First-principles data

At the HSE06 level, Te (R3̄, rhombohedral) (remark: doubtful: it includes the strain energy of another functional's geometry) shows an energy relative to the P3121 phase of 21.27 meV per atom.